At the r2SCAN level, BiSbTe3 [C2/m, #12] (remark: doubtful: it includes the strain energy of another functional's geometry) shows an energy of mixing from Sb2Te3 and Bi2Te3 in the P-3m1 structure of 1.865 meV/atom.